Simulation summary

r²SCAN on HSE06 geometries run on monoclinic HfO₂ [P2₁/c, monoclinic], Sr replacing Hf neighboring a Li interstitial, charge 0, spin 1/2, about C1 symmetry, nucleus: Hf with 7 O at 2.02 to 2.21 Å, 2.2 Å from the atom with the most spin (remark: this charge is never the stable one; the isotropic part lacks core polarization) finished: isotropic component of the ¹⁷⁷Hf hyperfine tensor = -9.71 MHz, axial part (A∥ − A_iso)/2 of the ¹⁷⁷Hf hyperfine tensor = -0.36 MHz